Calculated properties

1. Na (110)/LiYF4 (112) (scheelite structure) interface: r2SCAN+rVV10 (remark: this method failed a lab check: a work of adhesion's change between two substrates) work of separation 0.28 J/m², work of adhesion (at most twice the metal's surface energy) 0.28 J/m², contact angle 85 degrees